thermal ALD of Ni2Al3 on Al-terminated Ni2Al3(10-11) from NiCp(NO), then Al(C2H5)3, doses: 10 Pa for 2 s then 100 Pa for 10 s, with 5 s purges; a mean-field microkinetic model on RPBE//rev-vdW-DF2 (worse than guessing on published processes) (remark: this model missed its lab check; growth from the precursor alone may be false; the model has no sink for the precursor's carbon, so any that stays limits growth; no growth of Ni2Al3, with solid AlN favoured; that may be false, as this functional puts deposition too far uphill; the co-reactant alone keeps depositing its own metal); net Al growth per cycle (200 °C): 0.00 atoms/nm²; net Ni growth per cycle (200 °C): 0.0055 atoms/nm²
thermal ALD of RuAl on Al/Ru-terminated RuAl(110) from Ru(acac)2(CO)2, then Al(CH3CH(CH2)CH3)3, doses: 10 Pa for 2 s then 100 Pa for 10 s, with 5 s purges, acac: acetylacetonate; a mean-field microkinetic model on RPBE//rev-vdW-DF2 (worse than guessing on published processes) (remark: this model missed its lab check; the model has no sink for the precursor's carbon, so any that stays limits growth; no growth of RuAl; that may be false, as this functional puts deposition too far uphill); net Al growth per cycle (100 °C): 0.00 atoms/nm²; net Ru growth per cycle (100 °C): 0.00 atoms/nm²